We ran transition-state theory on rev-vdW-DF2//r2SCAN+rVV10 on the reaction PH3(g) → PH2* + H* (dissociative adsorption; PH2 goes to the Al atom and H to the N atom) at two bonded surface atoms (bare Al and bare N) on clean AlN(10-10) slab (simulation cell of area 1.23 nm²) (remark: r2SCAN+rVV10 missed its lab check on barriers) and found that its log10 of the gas-surface reaction rate per available site (s⁻¹) at a reactant partial pressure of 1 Torr and 1100 °C is 3.6, its log10 of the gas-surface reaction rate per available site (s⁻¹) at a reactant partial pressure of 1 Torr and 1350 °C is 3.6, its log10 of the gas-surface reaction rate per available site (s⁻¹) at a reactant partial pressure of 1 Torr and 1600 °C is 3.6, its log10(k<sub>f</sub>/s⁻¹) at 1100 °C starting from the adsorbed pre-reaction complex is 10.3, its log10(k<sub>f</sub>/s⁻¹) at 1350 °C starting from the adsorbed pre-reaction complex is 10.7 and its log10(k<sub>f</sub>/s⁻¹) at 1600 °C starting from the adsorbed pre-reaction complex is 11.1.
When the reaction O-TaCl4* + H2 → O-TaHCl3* + HCl (co-reactant's ligand exchange; following O-H* + TaCl5 → O-TaCl4* + HCl; the grafted Ta is bonded to one O and one OH of the surface) on α-cristobalite SiO<sub>2</sub>(101) slab with 4.9 single Si–OH groups per square nanometer of surface (simulation cell of area 1.63 nm²) is calculated with transition-state theory on rev-vdW-DF2//r2SCAN+rVV10 (remark: r2SCAN+rVV10 missed its lab check on barriers; the products lie above the transition state), the log10 of the gas-surface reaction rate per available site (s⁻¹) at a reactant partial pressure of 1 Torr and 100 °C is -12.9, the log10 of the gas-surface reaction rate per available site (s⁻¹) at a reactant partial pressure of 1 Torr and 200 °C is -9.2, the log10 of the gas-surface reaction rate per available site (s⁻¹) at a reactant partial pressure of 1 Torr and 300 °C is -6.8 and the log10 of the gas-surface reaction rate per available site (s⁻¹) at a reactant partial pressure of 1 Torr and 400 °C is -5.1.